Computed values

Compound	Theory	Remark	Result
Ca on W's site in free-standing monolayer 2H-WS2	rev-vdW-DF2	not checked against measurements	defect formation energy at q = 0 with bulk fcc Ca and bcc W reservoirs 2.62 eV
Ti on Mo's site in free-standing monolayer MoS2 (2H) under 4% biaxial tension	hybrid DFT (HSE06)	not checked against measurements	formation energy for charge state q = 0, with μ_Ti from hexagonal close-packed Ti and μ_Mo from body-centered cubic Mo -0.72 eV
NH3_Se defect in free-standing single-layer 2H-WSe2	hybrid DFT (HSE06)	the same atoms are lower as another defect; a lower bound, as the guest's own compounds aren't counted; not checked against measurements	formation energy of the defect in its neutral state, W-rich, with N from N2 gas and H from H2 gas 1.07 eV; formation energy of the defect in its neutral state, Se-rich, with N from N2 gas and H from H2 gas 2.04 eV
(Y_MoV_Te) pair in suspended monolayer 2H-MoTe2	rev-vdW-DF2	its spin or shape changed in this method; a lower bound, as the guest's own compounds aren't counted; not checked against measurements	neutral-state formation energy at Mo-rich chemical potentials, with hexagonal close-packed yttrium as the Y source 0.98 eV; neutral-state formation energy at Te-rich chemical potentials, with hexagonal close-packed yttrium as the Y source 0.71 eV